Calculated properties

At the r²SCAN+rVV10 level, As2 Au1 Sb2 (C2/m, #12) shows a spectral width of the indefinite-permittivity range of 0.66 eV and a mean interband ε″ (800–2500 nm) of 59.
According to r2SCAN meta-GGA, Ga2 La1 Ni1 Zn1 (Imm2, #44) has a spectral width of the indefinite-permittivity range of 0.00 eV and a mean interband ε″ (800–2500 nm) of 36.
At the r2SCAN meta-GGA level, Cu2 Hf3 Ir1 (P-3m1, #164) shows a spectral width of the indefinite-permittivity range of 0.00 eV and a mean interband ε″ (800–2500 nm) of 49.
According to r2SCAN meta-GGA, Pd1 Y1 Zn1 (P-62m, #189) has a spectral width of the indefinite-permittivity range of 0.00 eV and a mean interband ε″ (800–2500 nm) of 45.
According to r2SCAN meta-GGA, Al1 Au4 Ga2 La1 (R-3m, #166) has a spectral width of the indefinite-permittivity range of 0.00 eV and a mean interband ε″ (800–2500 nm) of 55.
At the r2SCAN meta-GGA level, Al5 Pd1 Ru4 (P4/mmm, #123) shows a spectral width of the indefinite-permittivity range of 0.00 eV and a mean interband ε″ (800–2500 nm) of 20.
At the r2SCAN meta-GGA level, Sr2Ag4ZnSn3 (P-4m2) shows a spectral width of the indefinite-permittivity range of 0.00 eV and a mean interband ε″ (800–2500 nm) of 32.
According to r2SCAN meta-GGA, Ca2 Pd3 Sn1 (R-3m, #166) has a spectral width of the indefinite-permittivity range of 0.00 eV and a mean interband ε″ (800–2500 nm) of 43.
According to r2SCAN meta-GGA, Cu1 Ti4 Zr1 (P4/mmm, #123) has a spectral width of the indefinite-permittivity range of 0.00 eV and a mean interband ε″ (800–2500 nm) of 51.
At the r2SCAN meta-GGA level, Ag4 In1 Sr5 (P4/mmm, #123) shows a spectral width of the indefinite-permittivity range of 0.00 eV and a mean interband ε″ (800–2500 nm) of 17.
According to r²SCAN+rVV10, N1 Ni1 Te1 (P2$_1$/c, #14) has a spectral width of the indefinite-permittivity range of 0.30 eV and a mean interband ε″ (800–2500 nm) of 8.9.
According to r2SCAN meta-GGA, BaCaCu2 (Amm2) has a spectral width of the indefinite-permittivity range of 0.00 eV and a mean interband ε″ (800–2500 nm) of 30.